Simulation summary

Calculations on rubidium fluosilicate in Fm-3m with HSE06@PBE yield a computed band-gap energy of 9.59 eV.
With r2SCAN, we obtain for hexagonal tantalum diboride an electronic DOS in a window of about ±0.2 eV centered on the Fermi energy of 0.319 states/eV per atom, an average Fermi velocity of 9.081 10⁵ m/s, a direction-averaged ωp of 9.320 eV, an in-plane Drude plasma frequency of 9.210 eV, an ωp ∥ c of 9.536 eV and a mean ρ0 × λ over crystal directions of 5.783 10⁻¹⁶ Ω m².